First-principles data

Q: What does DFT (r2SCAN) give for actinium palladium scandium selenide (AcPdScSe3) [P21/m, #11]?
A: The avg. Bader charge (Pd) is -0.26 e, the avg. Bader charge (Sc) is 1.76 e, the avg. Bader charge (Ac) is 1.94 e and the avg. Bader charge (Se) is -1.15 e.

Q: What does DFT (r2SCAN) give for FeRh2Zn intermetallic [P4/mmm, #123]?
A: The avg. Bader charge (Fe) is 0.73 e, the avg. Bader charge (Rh) is -0.58 e and the avg. Bader charge (Zn) is 0.43 e.

Q: What does DFT (r2SCAN) give for La4Ir2Ge [I-42d]?
A: The avg. Bader charge (La) is 1.35 e, the avg. Bader charge (Ir) is -1.86 e and the avg. Bader charge (Ge) is -1.70 e.

Q: What does DFT (r2SCAN) give for La3Rh2Al9 [Immm]?
A: The avg. Bader charge (La) is 1.29 e, the avg. Bader charge (Rh) is -2.36 e and the avg. Bader charge (Al) is 0.09 e.

Q: What does DFT (r2SCAN) give for CrRh3Zn2 intermetallic [Cmmm, #65]?
A: The avg. Bader charge (Cr) is 1.02 e, the avg. Bader charge (Rh) is -0.62 e and the avg. Bader charge (Zn) is 0.42 e.

Q: What does DFT (r2SCAN) give for Y2NiAuAl6 [P4mm]?
A: The avg. Bader charge (Y) is 1.64 e, the avg. Bader charge (Ni) is -3.09 e, the avg. Bader charge (Au) is -3.24 e and the avg. Bader charge (Al) is 0.51 e.

Q: What does DFT (r2SCAN) give for SrGdAgS3 [C2/m]?
A: The avg. Bader charge (Ag) is 0.36 e, the avg. Bader charge (Sr) is 1.55 e, the avg. Bader charge (Gd) is 1.93 e and the avg. Bader charge (S) is -1.28 e.

Q: What does r²SCAN+rVV10 give for sodium uranium telluride (Na4UTe5) [I4/m, #87]?
A: The avg. Bader charge (Na) is 0.84 e, the avg. Bader charge (U) is 1.78 e and the avg. Bader charge (Te) is -1.03 e.

Q: What does DFT (r2SCAN) give for Nb2MnNi9 intermetallic [P4/mmm, #123]?
A: The avg. Bader charge (Nb) is 1.27 e, the avg. Bader charge (Mn) is 0.72 e and the avg. Bader charge (Ni) is -0.36 e.

Q: What does r²SCAN+rVV10 give for C12H12F3NO3S [P1, #1]?
A: The avg. Bader charge (C) is 0.28 e, the avg. Bader charge (H) is 0.07 e, the avg. Bader charge (O) is -1.32 e, the avg. Bader charge (N) is -1.37 e, the avg. Bader charge (S) is 3.12 e and the avg. Bader charge (F) is -0.68 e.

Q: What does r²SCAN+rVV10 give for C8H20N2O9 [C2/c]?
A: The avg. Bader charge (C) is 0.94 e, the avg. Bader charge (H) is 0.30 e, the avg. Bader charge (O) is -1.25 e and the avg. Bader charge (N) is -1.17 e.

Task: estimate the DFT (r2SCAN) result for calcium nickel germanide (CaNiGe3) [I4mm, #107].
Answer: avg. Bader charge (Ca) 1.41 e, avg. Bader charge (Ni) -0.47 e and avg. Bader charge (Ge) -0.31 e

Task: estimate the r²SCAN+rVV10 result for AuAs2F12 [P-1, #2].
Answer: avg. Bader charge (Au) 1.32 e, avg. Bader charge (As) 3.24 e and avg. Bader charge (F) -0.65 e

Task: estimate the r²SCAN+rVV10 result for barium calcium telluride (BaCaTe2) [Pmmn, #59].
Answer: avg. Bader charge (Ba) 1.39 e, avg. Bader charge (Ca) 1.50 e and avg. Bader charge (Te) -1.44 e

Q: What does DFT (r2SCAN) give for calcium nickel carbide (Ca4Ni13C4) [Cmmm, #65]?
A: The avg. Bader charge (Ca) is 1.34 e, the avg. Bader charge (Ni) is -0.11 e and the avg. Bader charge (C) is -0.97 e.

Q: What does r²SCAN+U give for Cs2Mo3O(PO4)(P2O7)2 [P21/m]?
A: The avg. Bader charge (Cs) is 0.93 e, the avg. Bader charge (Mo) is 2.37 e, the avg. Bader charge (P) is 3.89 e and the avg. Bader charge (O) is -1.50 e.